Simulation summary

Within PBE+D3(BJ), ordered MoSSe0.75Te0.25 in P3m1 ((0001)-plane biaxial strain: +2.25%) is found to have an ε_⊥ (normal to the (0001) plane) of -0.811 %.
Co2PtCu4 in R3m (-1.2% biaxial strain in the (0001) plane) was studied in PBEsol, where its ε_⊥ (normal to the (0001) plane) equals 0.889 %.
Within PBEsol, In2AlAsSb2 in P3m1 (+0.8% biaxial strain in the (0001) plane) is found to have an ε_⊥ (normal to the (0001) plane) of -0.491 %.
platinum disulphide in P-3m1 ((0001)-plane biaxial strain: +1.6%) was studied in PBE+D3(BJ), where its ε_⊥ (normal to the (0001) plane) equals -2.296 %.
ordered Sc0.8Al0.2N in R-3m ((0001)-plane biaxial strain: -2.4%) was studied in PBEsol, where its ε_⊥ (normal to the (0001) plane) equals 1.023 %.
Within PBE, Ba4HfO6 in R-3c (-0.5% biaxial strain in the (0001) plane) is found to have an ε_⊥ (normal to the (0001) plane) of 0.233 %.
Within PBEsol, bismuth cobaltate in R3c ((0001)-plane biaxial strain: -1%) is found to have an ε_⊥ (normal to the (0001) plane) of 1.131 %.
Within PBEsol, ordered FeGe0.25Si0.75 in R3 ((0001)-plane biaxial strain: +3%) is found to have an ε_⊥ (normal to the (0001) plane) of -1.718 %.
Ge2SbGaTe5 in P3m1 ((0001)-plane biaxial strain: -1.5%) was studied in rev-vdW-DF2, where its ε_⊥ (normal to the (0001) plane) equals 1.674 %.
Within r2SCAN+D3(BJ), ordered PtSe1.5Te0.5 in P-3m1 ((0001)-plane biaxial strain: -2%) is found to have an ε_⊥ (normal to the (0001) plane) of 6.076 %.
Within PBE, barium zinc oxide in P3121 ((0001)-plane biaxial strain: -0.75%) is found to have an ε_⊥ (normal to the (0001) plane) of 0.781 %.
Within PBE, alpha-aluminium oxide in R-3c ((0001)-plane biaxial strain: -1.2%) is found to have an ε_⊥ (normal to the (0001) plane) of 0.576 %.